Formula  Symmetry  System  Theory  E_vac − E_VBM [eV]  measured
(110)-oriented zincblende Si0.5Ge0.5 surface  -  3.9 Å film, hydrogen-capped  DFT (PBEsol)  4.96  -
(11-20)-oriented ordered Zn0.5Hg0.5Se0.5Te0.5 surface  No. 160  6.4 Å film  r2SCAN meta-GGA  5.49  -
SrCl2 (strontium chloride)  No. 58  (100) surface, 13.2 Å film  HSE06@PBE  8.48  -
Rb2S3  Cmc21  (100) surface, 3.8 Å film  DFT (PBE)  4.48  -
BiSbTe3  P2/m  sheet, 2 layers  DFT-LDA  4.88  -
Pt3S2Se4  No. 12  two-dimensional crystal, 2 layers  DFT-LDA  5.24  -
RbO3Br  R3m  (11-20) surface, 6.1 Å film  r2SCAN meta-GGA  6.90  -
(11-20)-oriented wurtzite aluminum phosphide surface  -  3.9 Å film  DFT-LDA  6.16  -
zinc-blende InSb  F-43m  (110) surface, 4.7 Å film  DFT (PBE)  4.81  ionisation energy = 4.77 eV (single crystal, (110) face, photoelectric threshold)
CdCl2-type cadmium bromide  -  two-dimensional crystal, 1 layer  r2SCAN+D3(BJ)  7.59  -
Si (silicon)  -  (110) surface, 7.7 Å film, hydrogen-capped  DFT (PBE)  4.77  -
B4N3P  No. 166  two-dimensional crystal, 2 layers  HSE06@PBE  6.74  -